| crystal | space group | system | method | remark | result |
|---|---|---|---|---|---|
| Cu2GeTe3 | Imm2 | - | r2SCAN+rVV10 | - | rms vibrational amplitude of Cu in the a direction at 298 K 0.124 Å; square root of the b-axis mean-square displacement of Cu at 298 K 0.122 Å; root-mean-square displacement of copper along the c axis at 298 K 0.128 Å; rms vibrational amplitude of Ge in the a direction at 298 K 0.106 Å; square root of the b-axis mean-square displacement of Ge at 298 K 0.101 Å; root-mean-square displacement of germanium along the c axis at 298 K 0.106 Å |
| γ-Ge3N4 | - | electrons | HSE06 + SOC | - | Seebeck coefficient at 300 K and a carrier concentration of 1e+18 cm⁻³ -449 μV/K; Seebeck coefficient at 300 K and a carrier concentration of 1e+19 cm⁻³ -261 μV/K; Seebeck coefficient at 300 K and a carrier concentration of 1e+20 cm⁻³ -105 μV/K; Seebeck coefficient at 300 K and a carrier concentration of 1e+21 cm⁻³ -28 μV/K |
| kesterite Cu2ZnSnS4 | - | - | GW (G₀W₀@r2SCAN) | - | calculated band gap 1.2 eV |
| KLiBiF6 | P-31c | - | DFT (r2SCAN) | - | effective mass of electrons 9.10 m_0 |
| Ca2CuFeO3S | P4/nmm | - | r2SCAN + SOC | - | m_orb(Fe) for M ∥ c 0.016 μB; orbital moment μL of Fe with magnetisation parallel to [110] 0.017 μB |
| CaYIr | C2/m | 193Ir Mössbauer spectrum | DFT (r2SCAN) | - | quadrupole splitting ΔEQ of Ir 2.33 mm/s; electric field gradient Vzz at Ir 14.3 ×10²¹ V/m²; asymmetry parameter of the electric field gradient at Ir 0.56 |
| Bi6GeTe10 | R-3m | - | r2SCAN+rVV10 | - | phonon cut-off frequency ν_max 152 cm⁻¹ |
| MoCr2MnAl2 | P4mm | - | r2SCAN + SOC | - | m_orb(Mo) for M ∥ c 0.004 μB; m_orb(Mn) for M ∥ c 0.018 μB; orbital moment of Mo for a-axis magnetisation 0.009 μB; orbital moment of Mn for a-axis magnetisation 0.017 μB |
| monoclinic SrNb2O6 | - | O self-interstitial (O(i)) | r2SCAN with HSE06 band edges | - | (4+/3+) level relative to the valence band maximum 0.14 eV; (4+/3+) level's depth below the conduction band minimum 4.39 eV; (2+/+) level relative to the valence band maximum 1.16 eV; (2+/+) level's depth below the conduction band minimum 3.38 eV |
| SrYCuTe3 | Cmcm | - | r2SCAN + SOC | The undoped crystal's own electrons and holes change the coefficient by 10 μV/K or more up to 10¹⁹ per cm³ at 900 K, and the second set's often at heavier doping and lower temperature too. Those values hang on the gap, and on giving electrons and holes the same relaxation time. r2SCAN usually makes a gap too narrow. HSE06 gives these bands a gap of 0.97 eV | undoped c-axis Seebeck coefficient at 300 K 573 μV/K |
| Y5Fe2Te2 | Cmcm | - | r2SCAN + SOC | - | anisotropy constant K 0.16 MJ/m³; magnetic anisotropy energy (MAE) 0.12 meV per magnetic atom |
| MgAuAl4Ge2 | R-3m | - | DFT (r2SCAN) | - | magnitude of e²qQ/h at the Au site 47.9 MHz; highest pure quadrupole resonance frequency of gold 24.0 MHz |
| amorphous (Bi2O3)0.467(Ta2O5)0.172(HfO2)0.213(ZnO)0.148 | - | - | DFT (r2SCAN) | a learned potential made the glass | static dielectric constant ε0 28.477 |
| Ca8In2Ge | C2/m | - | DFT (r2SCAN) | - | magnitude of e²qQ/h at the Ge site 21.5 MHz; highest pure quadrupole resonance frequency of germanium 3.58 MHz |
| Tl3BS3 | P2_1/m | B self-interstitial (B(i)), growth conditions giving the lowest defect formation energy | r2SCAN with HSE06 band edges | further charges may be stable | defect formation energy at mid-gap 2.24 eV |
| rhombohedral perovskite LaAlO3 | - | Sr-vacancy pair (Sr(La)–v(Al)) | hybrid DFT (HSE06) | a level of Sr_La–v_Al may be missing; shallow levels aren't counted | min. stable charge state -4 e |
| Pb5I2F8 | R3m | holes | HSE06 + SOC | - | Seebeck coefficient at 600 K and a carrier concentration of 1e+18 cm⁻³ 552 μV/K; Seebeck coefficient at 600 K and a carrier concentration of 1e+19 cm⁻³ 354 μV/K; Seebeck coefficient at 600 K and a carrier concentration of 1e+20 cm⁻³ 164 μV/K; Seebeck coefficient at 600 K and a carrier concentration of 1e+21 cm⁻³ 83 μV/K |
| MnFeAlB2 | Amm2 | - | r2SCAN + SOC | - | m_orb(Mn) for M ∥ c 0.006 μB; m_orb(Fe) for M ∥ c 0.024 μB; Mn orbital moment for magnetization along the b axis 0.009 μB; Fe orbital moment for magnetization along the b axis 0.034 μB |
| Ca2NbIr4Ge3 | P-4m2 | - | DFT (r2SCAN) | - | magnitude of e²qQ/h at the Nb site 1.24 MHz; highest pure quadrupole resonance frequency of niobium 0.207 MHz |
| RbK2U2S7 | Cmcm | - | r2SCAN+rVV10 | - | formation energy -1.5 eV/atom |
| CrRh6Ga | P4/mmm | - | r2SCAN + SOC | - | anisotropy constant K 0.45 MJ/m³; magnetic anisotropy energy (MAE) 0.31 meV per magnetic atom |
| CaSe2O5 | Pbcn | T/K = 300 | DFT (r2SCAN) | - | single-grain lattice thermal conductivity κl (a axis, 100 nm grain) 1.0 W/(m·K); lattice contribution to the thermal conductivity along c within one grain of size 100 nm 1.1 W/(m·K) |
| Sr2RhIrGe2 | Ibam | 193Ir Mössbauer spectrum | r2SCAN+rVV10 | - | quadrupole splitting ΔEQ of Ir 0.94 mm/s; electric field gradient Vzz at Ir 5.80 ×10²¹ V/m²; asymmetry parameter of the electric field gradient at Ir 0.54 |
| Zn4P6ON12 | I-43m | at 300 K | DFT (r2SCAN) | - | κ_lat 29 W/(m·K); κL at 100 nm grain size 8.7 W/(m·K); phonon thermal diffusivity 13 mm²/s |